With DFT (PBE), we obtain for cubic BiPb2TaO6 in Fm-3m a CBM effective mass of 0.33 m_0.

Calculations on rhombohedral PbZnSSe in R3m (cell parameters taken from CdZnSSe) with vdW-DF-cx yield a CBM effective mass of 0.40 m_0.

Calculations on monoclinic SnGe5Se2Te4 in Cm (+2% strain along the [001] axis, no transverse cell relaxation) with DFT (PBE) (remark: doubtful) yield a CBM effective mass of 0.16 m_0.

With DFT-LDA, we obtain for rhombohedral Sc5Al3N8 in R-3m (P = 4 GPa) (remark: doubtful: the gap is so narrow that the bands may be inverted) a CBM effective mass of 0.31 m_0.

Calculations on monoclinic Na3AlP2 in C2/c (-4.5% biaxial strain in (001), no Poisson relaxation) with DFT (PBEsol) (remark: doubtful: it relaxed to a cell whose proportions differ from the given one's by over 8%) yield a CBM effective mass of 0.48 m_0.

With DFT (PBEsol), we obtain for monoclinic In2AlGaO6 in Cm (under biaxial strain of +1.5% in the (001) plane) a CBM effective mass of 0.24 m_0.

With GLLB-SC, we obtain for monoclinic Ga3P2As in Cc (under biaxial strain of -3% in the (001) plane) (remark: doubtful) a CBM effective mass of 0.36 m_0.

With DFT (PBE), we obtain for monoclinic Hf3Zr3N4O6 in Cm (under +1.5% shear between [001] and [100]) a CBM effective mass of 1.06 m_0.

Calculations on orthorhombic GaBN2 in Pmm2 (cell parameters taken from AlBN2) with rev-vdW-DF2 yield a CBM effective mass of 0.49 m_0.

With DFT-LDA, we obtain for theta-Al2O3 (+1.6% strain along the [010] axis, no transverse cell relaxation) a CBM effective mass of 0.38 m_0.

With DFT (PBE), we obtain for tetragonal LaYAl2O6 in P4/mmm a CBM effective mass of 0.51 m_0.

Calculations on cubic Ba2ZrPbO6 in Fm-3m (under biaxial strain of -0.75% in the (111) plane) with r2SCAN+rVV10 yield a CBM effective mass of 0.37 m_0.

Calculations on a 2D form of NaSbBr4 with AM05 yield a CBM effective mass of 0.52 m_0.

With DFT (PBEsol), we obtain for a 2D form of W2Mo2S5Se3 (+3.6% in-plane uniaxial strain perpendicular to the shortest lattice vector) a CBM effective mass of 0.38 m_0.

With DFT (PBE), we obtain for monoclinic Cd2SSe in Cm (+1% biaxial strain in (100), no Poisson relaxation) a CBM effective mass of 0.08 m_0.

Calculations on B1 CaS (under biaxial strain of +1.5% in the (001) plane) with optB88-vdW (remark: doubtful) yield a CBM effective mass of 0.44 m_0.